According to PBEsol ΔSCF on r2SCAN+rVV10 geometries, a Si atom (in SiH; bonded to H, and to 3 O of the surface) of the adsorbed product of the step O-H* + (O)2SiHCl* → (O)3SiH* + HCl (earlier: SiHCl3 binds at O-H and loses Cl as HCl, then the grafted group loses Cl as HCl to another O-H) on amorphous SiO2 with 4.1 OH per nm² (coverage 0.69 per nm²) (remark: its lab check passed, but had no case like this; one small patch, and a learned potential made the glass; the surface is metastable, as it has a lower form; the product may have lower forms) has a Si 2p3/2 core-electron binding energy (CEBE) from the adsorbate-free substrate's vacuum level on a scale anchored to one measured line of 108.52 eV and a Si 2p3/2 core-level shift with respect to the substrate line of -0.06 eV.
At the HSE06 ΔSCF on r2SCAN+rVV10 geometries level, a surface Si atom (bonded to 3 Si, and to Ru of the adsorbate; 0.2 Å below the adsorbate-free surface's top heavy atom) beside intact adsorbed RuCp2 on p(2×2) asymmetric-dimer reconstruction of clean Si(100) (surface coverage 0.85 nm⁻²) (remark: its lab check passed, but had no case like this; partly dissociated, with a bond stretched by over 18%) shows a Si 2p3/2 core-electron binding energy (CEBE) from the adsorbate-free substrate's vacuum level on a scale anchored to one measured line of 104.19 eV and a Si 2p3/2 core-level shift with respect to the substrate line of -0.11 eV.